DFT results

Calculations on monoclinic Mg-Pt-Au compound MgPtAu$_4$ (space group C2/c, monoclinic) with HSE06 yield a theoretical band gap of 0.0 eV.